Formula	System	Theory	Remark	Result
OH-terminated amorphous HfO2 (6.7 OH nm⁻²)	reaction [C6H5N]H* + ZnEt2 → [C6H5N]ZnEt* + C2H6 (ZnEt2 = diethylzinc) at a full inhibitor layer of aniline (bound by aniline + OH* → C6H6N* + H2O; 4.2 per nm²), surface cell area 1.19 nm²	rev-vdW-DF2//r²SCAN+rVV10	not checked against measurements; one patch of a glass that a learned potential made	apparent barrier (transition state vs. separated reactants) 1.25 eV; ETS − EIS, with the adsorbed state as initial state (IS) 1.71 eV; reaction energy from the separated reactants to the adsorbed products -0.23 eV; ΔEr for non-interacting reactants going to non-interacting products -0.22 eV
OH-terminated amorphous SiO2 (4.1 OH nm⁻²)	bis(ethylcyclopentadienyl)ruthenium adsorbed on a full inhibitor layer of benzoic acid (bound by PhCOOH + OH* → C7H5O2* + H2O; 3.4 per nm²), 1.45 nm² supercell, gas pressure 10 Pa	transition-state theory on HSE06-D3(BJ)//r²SCAN+rVV10	not checked against measurements; one patch of a glass that a learned potential made; the slab has a lower form; with estimated vibrations	log₁₀ of the equilibrium fractional surface coverage of the undissociated molecule at 250 °C, reactions excluded -7.1
Ge(100)-(2×1):H with one H per dimer atom	reaction aniline → NHPh* + H* (by N-H scission), 1.28 nm² supercell, gas pressure 10 Pa	transition-state theory on optB88-vdW//r²SCAN+rVV10	r2SCAN+rVV10 missed its lab check on sticking probabilities; the product can fall back, so it assumes a further step that takes 1 s	lg(r_net / s⁻¹) per site, competing pathways excluded, T = 150 °C -12.2; lg(r_net / s⁻¹) per site, competing pathways excluded, T = 250 °C -12.5; lg(r_net / s⁻¹) per site, competing pathways excluded, T = 350 °C -12.7; lg(r_net / s⁻¹) per site, competing pathways excluded, T = 450 °C -12.7
Co(0001) precovered with one monolayer of H in threefold fcc hollows	MoCl5 adsorbed, surface cell area 0.84 nm²	rev-vdW-DF2//r²SCAN+rVV10	not checked against measurements; a structure isn't fully relaxed; the adsorbed molecule has a nearly broken bond	non-dissociative adsorption energy (negative if bound) -0.37 eV
bare copper(111)	reaction Ru(PhEt)(Et-chd) → Ru(PhEt)* + Et-chd* (Ru(PhEt)(Et-chd) = (1-ethyl-1,4-cyclohexadiene)(ethylbenzene)ruthenium) at a full inhibitor layer of acetic acid (bound by AcOH → C2H3O2* + ½ H2; 6.7 per nm²), less one molecule per cell,, 1.48 nm² supercell, gas pressure 10 Pa	transition-state theory on rev-vdW-DF2//r²SCAN+rVV10	not checked against measurements; a surface atom is drawn up, over an unknown barrier; from a constrained structure, not a true saddle; the inhibitors move aside, over an unknown barrier; with estimated vibrations	log10 of the rate constant from the adsorbed state in s⁻¹ at 250 °C -14.0
clean TiN(100) surface	Co(CO)3(NO) adsorbed on a full inhibitor layer of butanethiol (bound by BuSH → C4H9S* + ½ H2; 5.6 per nm²), less one molecule per cell,, surface cell area 1.78 nm²	r²SCAN+rVV10	its electronic state is in doubt; the reference layer relaxed to a lower form	d_min(O_molecule–H_inhibitor) 2.55 angstrom; height of the precursor Co atom above the topmost heavy atom of the undisturbed layer 2.2 angstrom; Q_Bader(adsorbate) -0.01 e
bare molybdenum(110)	reaction [C6H5N]H* + AlCl3 → [C6H5N]AlCl2* + HCl at a full inhibitor layer of aniline (bound by aniline → C6H6N* + ½ H2; 2.6 per nm²), surface cell area 1.54 nm²	rev-vdW-DF2//r²SCAN+rVV10	not checked against measurements	ΔEr for non-interacting reactants going to non-interacting products 0.74 eV
wurtzite CoO(0001) with 5.7 bridging OH per nm² (a model of cobalt's native oxide)	reaction O-H* + SiMe2(NMe2)2 → O-SiMe2(NMe2)* + HNMe2 (SiMe2(NMe2)2 = bis(dimethylamino)dimethylsilane), 1.40 nm² cell	optB88-vdW//r²SCAN+rVV10	r2SCAN+rVV10 missed its lab check on barriers; a lower path may exist; includes a rearrangement of the surface; this method nearly closes the oxide's gap	ETS − EIS, with the adsorbed state as initial state (IS) 0.80 eV
amorphous-like RuO2 layer on Ru(0001) with 3.8 surface OH per nm² (modelling Ru's native oxide)	reaction hexyne → C6H10* (in which the surface's O-H bond parts; hexyne = 3-hexyne), 1.57 nm² supercell, gas pressure 10 Pa	transition-state theory on rev-vdW-DF2//r²SCAN+rVV10	this method missed its lab check on sticking probabilities; its electronic state is in doubt; one patch of a glass that a learned potential made; the saddle covers only part of the step	Arrhenius activation energy at 250 °C, relative to the adsorbed state 0.78 eV; log10 of the rate constant from the adsorbed state in s⁻¹ at 250 °C 6.3; log10(k_rev/s⁻¹) at 250 °C -12.4; log10 of the reactive uptake coefficient at 250 °C -3.8
bare ruthenium(0001)	reaction [C5H14NSi]* + CoCp2 → C5H5* + [C5H14NSi]Co(C5H5)* (CoCp2 = bis(cyclopentadienyl)cobalt) at a full inhibitor layer of (dimethylamino)trimethylsilane (bound by SiMe3(NMe2) → SiC5H14N* + ½ H2; 1.9 per nm²), surface cell area 1.57 nm²	r²SCAN+rVV10	not checked against measurements; from a constrained structure, not a true saddle; its electronic state is in doubt	apparent barrier (transition state vs. separated reactants) 3.11 eV; ETS − EIS, with the adsorbed state as initial state (IS) 3.74 eV
Si0.5Ge0.5(100), with OH on each dimer's Si and H on its Ge, on alternate sides of the row versus amorphous Si3N4 with 4.3 NH2 and 4.3 NH per nm²	initial uptake of MoF6 with no inhibitor, precursor partial pressure 10 Pa	transition-state theory on rev-vdW-DF2//r²SCAN+rVV10 (no better than guessing on published processes)	this method missed its lab check on sticking probabilities; first steps on ideal surfaces, not a film's selectivity; one patch of a glass that a learned potential made; the slab has a lower form; this approach missed its lab check on selectivity	log₁₀ of the hydroxylated SiGe-to-Si3N4 uptake rate ratio at 250 °C 0.5; log₁₀ of the hydroxylated SiGe-to-Si3N4 uptake rate ratio at 400 °C 0.6; log₁₀ of the hydroxylated SiGe-to-Si3N4 uptake rate ratio at 550 °C 0.7
amorphous Ta2O5 with 4.7 OH per nm², carrying the product of O-H* + MoOF4 → O-MoOF3* + HF	reaction MoOF3* + H2 → MoHOF2* + HF, 1.27 nm² cell, gas at 10 Pa	transition-state theory on rev-vdW-DF2//r²SCAN+rVV10	not checked against measurements; an unconfirmed saddle; one patch of a glass that a learned potential made; the precursor's own reaction is doubtful; the slab has a lower form; with estimated vibrations	Arrhenius activation energy at 250 °C, relative to the adsorbed state 1.23 eV; log10 of the rate constant from the adsorbed state in s⁻¹ at 250 °C -0.7; log10 of the reactive uptake coefficient at 250 °C -14.6
hydroxylated monoclinic ZrO2(-111), with 4.5 bridging OH per nm², carrying the product of O-H* + Ru(EtCp)(dmpd) → O-Ru(EtCp)* + Hdmpd	H2 adsorbed, surface cell area 1.33 nm²	optB88-vdW//r²SCAN+rVV10	not checked against measurements; includes a rearrangement of the surface	non-dissociative adsorption energy (negative if bound) -0.05 eV
pristine cubic TaN(100), distorted	pentakis(dimethylamido)tantalum adsorbed on a full inhibitor layer of bis(dimethylamino)dimethylsilane (bound by SiMe2(NMe2)2 → SiC4H12N* + C2H6N*; 1.3 per nm²), less one molecule per cell,, 1.54 nm² supercell, gas pressure 10 Pa	transition-state theory on optB88-vdW//r²SCAN+rVV10	not checked against measurements; its electronic state is in doubt; the ideal slab's distortion is peculiar to this cell; with estimated vibrations	log₁₀ of the equilibrium fractional surface coverage of the undissociated molecule at 250 °C, reactions excluded -1.1
bare W(110)	reaction [C4H9S]* + W(CO)6 → [C4H9S]W(CO)5* + CO at a full inhibitor layer of butanethiol (bound by BuSH → C4H9S* + ½ H2; 6.1 per nm²), less one molecule per cell,, 1.48 nm² cell, gas at 10 Pa	transition-state theory on rev-vdW-DF2//r²SCAN+rVV10	not checked against measurements; from a constrained structure, not a true saddle; the reference layer relaxed to a lower form; the top may be a constrained point on the way into the layer; with estimated vibrations	lg(r_net / s⁻¹) per site, competing pathways excluded, T = 150 °C -23.7; lg(r_net / s⁻¹) per site, competing pathways excluded, T = 250 °C -19.9; lg(r_net / s⁻¹) per site, competing pathways excluded, T = 350 °C -17.2
bare (001) face of TiSi2 in the C54 structure (Strukturbericht notation)	reaction Hf(MeCp)2Me2 → C14H19Hf* + H* (by C-H scission; Hf(MeCp)2Me2 = dimethylbis(methylcyclopentadienyl)hafnium), 1.57 nm² supercell, gas pressure 10 Pa	transition-state theory on optB88-vdW//r²SCAN+rVV10	r2SCAN+rVV10 missed its lab check on sticking probabilities; other bonds change too; the slab has a lower form	log10(k_rev/s⁻¹) at 250 °C 12.3